Calculations on CdSiP2 chalcopyrite (-1.5% biaxial strain in the (001) plane) with r2SCAN meta-GGA yield a mean atomic volume of 21 Å^3/atom.